Calculated properties

- CsHgCl3 (P4/mmm): r2SCAN+rVV10 density 4.94 g cm⁻³, energy relative to competing phases 18 meV atom⁻¹, cohesive energy 2.58 eV/atom
- ErMgGa3 (Cmcm): a learned potential, quasi-harmonic to first order, on a structure that the potential relaxed and DFT didn't axial thermal expansivity (1/c)(dc/dT) at 300 K from an ML potential 17.7 10⁻⁶/K
- Ca3 N1 Pb1 (Pnma, No. 62): r2SCAN+rVV10 density 4.67 g cm⁻³, energy relative to competing phases 22 meV atom⁻¹, cohesive energy 3.84 eV/atom, density of states at the Fermi level 0.11 per eV per atom
- HgCdAsBr (I212121): r2SCAN, without spin-orbit coupling, averaged at 300 K mean hole effective mass m_h* 1.39 mₑ